Simulation summary

We ran DFT-PBEsol on the (1 0 0) surface of Hf<sub>6</sub>MoAl (No. 139) (11.3 Å thick layer) and found that its surface energy per unit area is 1.9 J m-2.
We ran DFT (r2SCAN) on the (1 0 0) surface of BaMgO<sub>2</sub> (No. 129) (7.8 Å thick layer) and found that its surface energy per unit area is 1.0 J m-2.